r2SCAN meta-GGA predicts that Zn2Y2GeSi (No. 59) has an imaginary part of the dielectric constant due to interband transitions at 0.5 eV of 8.7, an imaginary part of the dielectric constant due to interband transitions at 0.75 eV of 6.1, an imaginary part of the dielectric constant due to interband transitions at 1 eV of 6.0, an imaginary part of the dielectric constant due to interband transitions at 1.25 eV of 9.0, an imaginary part of the dielectric constant due to interband transitions at 1.5 eV of 12 and an imaginary part of the dielectric constant due to interband transitions at 2 eV of 19. r²SCAN+U predicts that NiPt2O6 (P-31m) has a C11 of 320 GPa, a C12 of 147 GPa, a C13 of 121 GPa, a C33 of 174 GPa, a C44 of 78.9 GPa and a C15 of -24.6 GPa. r²SCAN+rVV10 predicts that lanthanum yttrium scandium telluride (La3Y2ScTe6) (No. 12) has a mean atomic volume of 30.6 Å^3/atom. r²SCAN+U predicts that lanthanum nickel oxide (LaNiO3) (No. 140) has a saturation magnetisation μ_0M_s of 0.21 T and a spin polarization P at the Fermi energy of 100 %.